DFT results

Compound, Space group, Case, Method, Volume [Å³/atom]
hafnium monoboride, No. 63, -, DFT (LDA), 12
Ge2 Nb1 O8 Y1, No. 82, -, CAM-B3LYP, 11
Cu1 Mg1 Ni1 Zn1, No. 216, at 2.5 GPa, DFT-PBEsol, 13
Co2 Ga1 Hf1, No. 123, -, BLYP, 14